Simulation summary

At the r2SCAN level, the (1 1 1) CIn₂Ni₆ surface (Fm3̄m) (17.3-Å-thick slab) shows a surface energy of 1.43 J/m².